DFT results

r²SCAN gives the (010) surface of In4AlAs3Sb2 (Cm) (4.4 Å film) a specific surface energy of 0.44 J m-2. HISS predicts that a neutral S vacancy (site 1 of 2) in Y8Ge3PS4 (R-3m) (32-atom cell) has a density of electronic states g(E) within roughly 0.4 eV on either side of the Fermi level of 0.174 states/eV per atom. r²SCAN gives the (110) surface plane of In4CuAg2 (C2/m, no. 12) (12.2 Å thick) a specific surface energy of 0.80 J m-2. PBEsol predicts that NbVO4 (C2/m, no. 12) has a density of electronic states g(E) within roughly 0.4 eV on either side of the Fermi level of 0.480 states/eV per atom, a degree of spin polarisation around E_F of 90.39 % and a max. atomic spin moment m_s of 1.369 μ_B.